Formula; Method; Computed smallest direct gap [eV]; lab value
wurtzite MgTe; PBE; 2.496; band gap = 3.49 eV (β, wurtzite, direct)